According to LDA, MgAg2Al2 (space group C2/m) has a calculated band gap of 0.00 eV.

According to PBEsol+D3(BJ), KCdAs (space group P4/nmm) has an atomic volume of 25.1 Å^3/atom.